Computed values

| Formula | Case | Functional | Remark | Minimum Hf-Ir distance between adsorbate Hf and surface Ir [Å] | Minimum Hf-O distance between adsorbate Hf and surface O [Å] | Minimum N-Ir distance between adsorbate N and surface Ir [Å] | Minimum H-Ir distance between adsorbate H and surface Ir [Å] |
|---|---|---|---|---|---|---|---|
| Hf(NMe2)4 on bare IrO2(110) | coverage 0.83 per nm², reacted: split into HfC8H23N4 (on Ir and O) and H (on Ir), 1 C-H bond opened | r²SCAN+rVV10 | the thin slab distorts | 2.71 | 2.14 | 2.10 | 1.58 |